DFT results

Formula & Symmetry & Method & Result \\
\hline
triclinic CsTl₇(TeO₃)₄ & P1 & G0W0 from r2SCAN (with r2SCAN's spin-orbit coupling added) & theoretical lowest direct G₀W₀ quasiparticle gap including SOC 3.89 eV; theoretical Eg,dir − Eg (G0W0+SOC) 0.02 eV \\
orthorhombic potassium trithiostannate & Cmcm & r2SCAN+rVV10 & magnetic moment per atom 0.00 μB per atom \\